Computed values

We ran PBEsol on BiGdSO2 (space group Cm) (remark: doubtful: the cell and its end members may not have kept one structure) and found that its ΔE_mix vs. Cm GdBiO3 and Cm GdBiS3 is 95.56 meV atom⁻¹.

When a neutral Ti antisite on the Sc site in Ti2ScLiO6 (space group Pmc2_1) (40-atom simulation cell, with respect to the elemental phases) is calculated with vdW-DF-cx (remark: doubtful: it includes the strain energy of another functional's geometry), the E_form is 2.3 eV.

When a nanosheet of InSbTe2 (space group P2_1/m) (thickness 1 layer) is calculated with BEEF-vdW, the cleavage energy Ecl is 0.3 J/m2.

We ran TASK on Sn2SiSe3S (space group Cm) and found that its conduction-band effective mass is 0.65 m0.

When the (110) surface of La3Pt2Si4 (space group C2/m) (7.8 Å film) is calculated with PBEsol, the specific surface energy is 1.4 J/m2.

When a neutral Cu vacancy defect (site 5 of 6) in AlCu6Ag5 (space group Cm) (36-atom simulation cell) is calculated with PBEsol, the DOS near EF (about ±0.4 eV) is 0.297 states/eV per atom.

We ran M06-HF on SrSn2Te3 (space group P-3m1) and found that its calculated maximum gap around the Fermi energy is 4.919 eV and its calculated energy gap between occupied and unoccupied states is 4.919 eV.

When Na3Ba3As2Bi (space group P-62m) is calculated with HSE06, the a-axis lattice constant is 8.275 angstrom, the cell length c is 4.892 angstrom, the density is 4.807 g cm⁻³, the average distance from each atom to its closest neighbor is 3.264 angstrom and the shortest interatomic contact is 3.154 angstrom.

We ran r²SCAN on a (11-20) slab of BiK2Rb (space group P-6m2) (12.4 Å thick film) and found that its ionization potential is 2.6 eV.

We ran MS-B86bl on a neutral Al vacancy defect (site 4 of 5) in Al9NiMo2 (space group P1) (36-atom simulation cell) and found that its DOS near EF (about ±0.4 eV) is 0.466 states/eV per atom.

When a nanosheet of ordered Sn0.5Ge0.5Te (space group Pmc2_1) (3 monolayers) is calculated with rVV10 (remark: doubtful), the ionization potential is 4.0 eV.

When Cu at the Rh position in Rh4MgSr (space group F-43m) (doped with 3.12% copper) is calculated with HSE06 (remark: doubtful: the average over energy may be far from the value at the Fermi level itself, and can even change the other way), the DOS near EF (about ±0.4 eV) is 0.519 states/eV per atom.